1. ZnInGa2 in P2_1/m, #11: r2SCAN meta-GGA (remark: elastically unstable) density 6.82 g/cm³
2. NaLiCeF6 in P-31c, #163: r2SCAN meta-GGA distance to the next conduction band 0.00 eV, hole mass 11 m_e, hole density of states mass 20 m_e, effective density of valence states at 300 K 2.3e+21 per cm³, distance to the next valence band 0.00 eV
3. La2MnVS6 in P2_1/c, #14: r2SCAN meta-GGA elastic constant (C11) 99.8 GPa, elastic constant (C12) 63.4 GPa, elastic constant (C13) 56.1 GPa, elastic constant (C22) 117 GPa, elastic constant (C23) 55.7 GPa, elastic constant (C33) 150 GPa
4. BaGaB4O8(OH)·H2O in P-1, #2: r2SCAN meta-GGA mean electron mass 0.56 electron masses
5. C16H24CoN6O12 in P-1: r2SCAN+rVV10 other spins edge below the valence band top 0.37 eV, other spins edge above the conduction band bottom 0.00 eV
6. Ti10CrBi4Sb in I422, #97: r2SCAN meta-GGA field gradient Vzz (Cr) 2.82 ×10²¹ V/m², field gradient's asymmetry (Cr) 0.00, quadrupole coupling size (Cr) 10.2 MHz, highest NQR line (Cr) 5.11 MHz, field gradient Vzz (Bi) 31.0 ×10²¹ V/m², field gradient's asymmetry (Bi) 0.72
7. K3Pb2PaS6 in C2/m: r2SCAN+rVV10 shifted to the HSE06 gap onset of direct absorption at 1 per μm 3.19 eV, calculated onset above band gap 0.50 eV, onset of direct absorption at 10 per μm 3.54 eV, direct absorption at 589 nm 0.00 per μm, efficiency of an ideal solar cell 0.5 μm thick by direct absorption 3.0 %
8. KAgSrCl4 in P2_1/m, #11: r2SCAN with spin–orbit coupling valence spin splitting 0.00 meV, valence spin splitting coefficient α 0.00 eV Å, conduction spin splitting 0.00 meV, conduction spin splitting coefficient α 0.00 eV Å